First-principles data

Mg2PN3 [No. 36], biaxially strained by +2.4% in the (100) plane by GGA-PBEsol -> calculated smallest direct gap 4.240 eV